First-principles data

| Crystal | Symmetry | Case | Functional | Remark | Highest zone-center phonon [cm-1] |
|---|---|---|---|---|---|
| MgPtZn | Pm | - | PET-MAD-S 1.6 (machine-learned potential) | without LO-TO splitting | 320 |
| BaSbAuTe₃ | P2₁/m, No. 11 | - | PBEsol | without LO-TO splitting | 148 |
| KInH2F4 | I422 | - | PBEsol | without LO-TO splitting | 1508 |
| Au₅Y | P6̄2m, No. 189 | - | PBEsol | without LO-TO splitting | 178 |
| Al₂NiMo | P4/mmm, No. 123 | - | HISS | doubtful: differences from other cells or methods may come from unequal k-meshes, smearings or other settings; without LO-TO splitting | 410 |
| GaIr₂Mg | P4/mmm, No. 123 | -0.75% isotropic strain within the (100) plane | r²SCAN | without LO-TO splitting | 367 |
| L12 SnPt₃ | - | -0.5% isotropic strain within the (111) plane | HSE06 | without LO-TO splitting | 179 |
| CdPbSTe | P3m1, No. 156 | - | PET-OMAD-S (machine-learned potential) | without LO-TO splitting | 238 |
| AuMoZr₂ | P4/mmm, No. 123 | shear strain of +1.5% between the [100] and [001] directions | PBEsol | doubtful: differences from other cells or methods may come from unequal k-meshes, smearings or other settings; without LO-TO splitting | 229 |
| AuCs₂Br | P4/mmm, No. 123 | - | SevenNet-l3i5 (machine-learned potential) | without LO-TO splitting | 68 |
| Cs2KMoI6 | Fm-3m | - | PBEsol | without LO-TO splitting | 192 |
| spinel In₂CdO₄ | Fd3̄m, No. 227 | (111) biaxial strain, ε_∥ = +2.4%, ε_⊥ = 0 | r²SCAN | without LO-TO splitting | 562 |
| ordered Cd₀.₅Hg₀.₅Se | P4̄m2, No. 115 | pressurized to 8 GPa | HSE06 | without LO-TO splitting | 221 |
| HfBaAs₂ | R3̄m, No. 166 | - | r²SCAN | without LO-TO splitting | 197 |
| InRh₂Li | Fm3̄m, No. 225 | - | vdW-DF-cx | without LO-TO splitting | 372 |
| MgPbTi2O6 | Pmm2 | - | PBEsol | without LO-TO splitting | 772 |
| AlFeMnW | F4̄3m, No. 216 | +1% isotropic strain within the (001) plane | HSE06 | without LO-TO splitting | 366 |
| HgCd₅Se₄Te₂ | P3m1, No. 156 | - | PBEsol | without LO-TO splitting | 190 |
| NiRh₂Co | I4̄m2, No. 119 | at the lattice parameters of CoRh₂Pt | r²SCAN | without LO-TO splitting | 192 |
| ordered Sn₀.₅Ge₀.₄Si₀.₁ | Imm2, No. 44 | pressurized to 2 GPa | r²SCAN | without LO-TO splitting | 356 |
| Pb₂Cd₂SeTe₃ | P3m1, No. 156 | - | PET-OMat-S (machine-learned potential) | without LO-TO splitting | 139 |
| ZrCaO₃ | R3̄, No. 148 | - | PET-OMat-S (machine-learned potential) | without LO-TO splitting | 625 |
| WMoGa₂O₈F₂ | P4̄m2, No. 115 | +0.8% uniaxial deformation along [100] | PBEsol | without LO-TO splitting | 1000 |
| ZnLuAg | P6̄2m, No. 189 | - | r²SCAN | without LO-TO splitting | 178 |
| Ga₄CdP₄Se | R3m, No. 160 | - | PET-OMAD-S (machine-learned potential) | without LO-TO splitting | 361 |
| Zn₃CdS₃Se | R3m, No. 160 | - | r²SCAN | without LO-TO splitting | 338 |
| Ti3Mo2Pt | P4/mmm | at 2 GPa | HSE06 | without LO-TO splitting | 303 |
| B2Cl3I3 | P-6 | at 1.5 GPa | rVV10 | without LO-TO splitting | 879 |
| Al₆RhRu₅ | P4/mmm, No. 123 | - | PBEsol | without LO-TO splitting | 376 |
| AuLiSi₂ | P6̄m2, No. 187 | - | PBEsol | without LO-TO splitting | 672 |
| NbYSe₄ | C2/c, No. 15 | +1% isotropic strain within the (010) plane | r²SCAN | without LO-TO splitting | 277 |
| CdPd₇ | Fm3̄m, No. 225 | - | GFN1-xTB (tight binding) | without LO-TO splitting | 189 |